Calculated properties

α-Al2O3, Re_Al, charge -1, spin 1/2, about C1 symmetry, nucleus: Re with 6 O at 2.08 to 2.13 Å, part of the defect and with the most spin by PBEsol on HSE06 geometries => local spin population from Voronoi analysis 0.741 electrons
HfSiO4 (space group I41/amd, no. 141), H_i–Si_Hf, charge +2, spin 1/2, about C1 symmetry, nucleus: O with 1 Si at 1.58 Å, 1 H at 1.81 Å and 1 Hf at 2.10 Å, 2.55 Å from the atom with the most spin by DFT-HSE06 => ¹⁷O principal hyperfine coupling constant (smallest in magnitude) 1.81 MHz, ¹⁷O principal hyperfine coupling constant (middle by magnitude) 1.96 MHz, largest-magnitude principal value of the ¹⁷O hyperfine tensor -33.3 MHz, core correction A1c to the ¹⁷O Fermi-contact hyperfine coupling 9.70 MHz
(101) surface of α-cristobalite SiO2 with 4.9 Q³ silanols per nm², reaction O-Ta(NMe2)4* + H2O2 → O-Ta(NMe2)3(OOH)* + HNMe2 (co-reactant's ligand exchange; following O-H* + Ta(NMe2)5 → O-Ta(NMe2)4* + HNMe2; the grafted Ta is bonded to one O of the surface), slab area 1.63 nm² per cell by transition-state theory on HSE06-D3(BJ)//r2SCAN+rVV10 (remark: r2SCAN+rVV10 missed its lab check on barriers; a lower path may exist) => log10(k/s⁻¹) from the adsorbed state at 300 °C 9.3, log10(k/s⁻¹) from the adsorbed state at 400 °C 9.8
H-terminated Si(110) (one H per surface Si atom), etch step (*Si)(*SiH)2SiH + Br(g) → (*Si)(*SiH)2Si• + HBr(g) (Br• taking H), supercell cross-section 1.25 nm² by r2SCAN+rVV10 (remark: its k-points omit Γ, so the gap may be too wide) => theoretical E_gap (thin slab, incl. surface states, before reaction) 2.07 eV, theoretical gap between the highest occupied and lowest unoccupied levels of the thin slab, surface states included, after the step and loss of any gaseous product 1.21 eV
β-Si3N4(0001) with 6.0 NH2 and 6.0 NH per nm², band of the Hf-N stretch of N bonded to two C and Hf (mixed with the rock of CH3 bonded to N; one mode per cell) at the reacting site before the step N-Hf(NH2)(NMe2)2* + NH3 → N-Hf(NH2)2(NMe2)* + HNMe2 (earlier: Hf(NMe2)4 binds at N-H and loses NMe2 as HNMe2, then NH3 replaces the grafted group's NMe2 with NH2, releasing HNMe2), 1.5 nm² cell by r2SCAN+rVV10 (remark: not checked against measurements) => per-cell infrared absorption intensity for light polarized normal to the surface 0.3 km/mol
H elimination from cyclo[CH2CH2CHCHCH]* to give CpH* and H* over Al-terminated Ni2Al3(10-11) by optB88-vdW//rev-vdW-DF2 (remark: not checked against measurements) => reaction energy with each species adsorbed separately 0.01 eV
o-HfO2 (space group Pca21, no. 29), Si_Hf–Si_Hf, charge -2, C1 symmetry, local vibrational mode: the 6th highest of 7 by DFT-r2SCAN (remark: may lie within the host's longitudinal optical band) => squared amplitude of the normalised mass-weighted eigenvector on one O atom at a distance of 1.67 Å from the defect Si 0.04
fluorinated β-Ga2O3(010) with 11.6 F/nm², reaction Ga* + 3 F* + 3 Hacnac(g) → Ga vacancy + Ga(acnac)3(g) + 3 HF(g) (acnac = 4-iminopent-2-en-2-olate) at a top Ga atom (originally bonded to 3 F and 2 O), 1.37 nm^2 surface supercell by r2SCAN+rVV10 (remark: this method missed its lab check on which materials etch; the surface is metastable, as it has a lower form) => ΔE_rxn per atom removed (overall reaction) 4.16 eV